At the PBE+D3(BJ) level, orthorhombic InAlPAs (#24) (remark: doubtful: it includes the strain energy of another functional's geometry) shows an energy of mixing from In2PAs and Al2PAs in the P-4m2 structure of -0.585 meV/atom.